{"compound": "4H-silicon carbide", "system": "Mg_{Si}-Sc_{Si} complex, 4H polytype, charge +1, spin 2, on the hexagonal site of Si and the quasi-cubic site of Si, about Cs symmetry, nucleus: Si with 4 C at 1.86 to 1.89 Å, 5.98 Å from the atom with the most spin, mean of 2 alike", "method": "r2SCAN on HSE06 geometries", "remark": "the ground state is unsure; the isotropic part lacks core polarization", "²⁹Si a_iso [MHz]": 7.11, "axial spin-dipolar term b of the ²⁹Si A-tensor (A∥ = a_iso + 2b) [MHz]": -0.49}